Simulation summary

crystal; space group; theory; result
monoclinic Bi2ClInS4; C2/m; DFT-HSE06; theoretical band gap E_g 2.44 eV
PtPdTl; C2/m; optPBE-vdW; density of states within about 0.2 eV of the Fermi energy 0.353 states/eV per atom